Calculated properties

According to MACE-MPA-0 (machine-learned potential), L12 ScPt3 (Pm-3m) has a longitudinal speed of sound in a polycrystal of 4.348 km/s, a transverse speed of sound in a polycrystal of 2.277 km/s and an elastic Debye temperature of 299.3 K.
According to PBEsol, Co2LaTaN4 (I-4m2) (at 6 GPa) has a lattice constant a of 4.213 Å, a lattice constant c of 10.75 Å, a density of 8.594 g/cm³, a mean distance to the nearest neighbour of 2.101 Å and a mean distance from the Co site to its 4 nearest neighbours of 2.158 Å.
According to LDA, Ga4Al2N3P3 (P3m1) (at 6 GPa) has a volume of 14.4 Å³ per atom.
According to rev-vdW-DF2, Na4NCl (P-6m2) has a volume of 19.6 Å³ per atom.
According to PBEsol+D3(BJ), CuSn3O4 (P4mm) (+1.6% biaxial strain in the (001) plane, other dimensions held) has a calculated band gap of 0.00 eV.
According to WC, IrCu2In (R3m) (at 2.5 GPa) has a density of states within about 0.2 eV of the Fermi level of 0.493 states/eV per atom.
At the WC level, TiWO5 (Pmn21) shows a formation energy of -2.56 eV per atom.
At the vdW-DF2 level, ZnHgI4 (P-4m2) shows a formation energy of -0.83 eV per atom.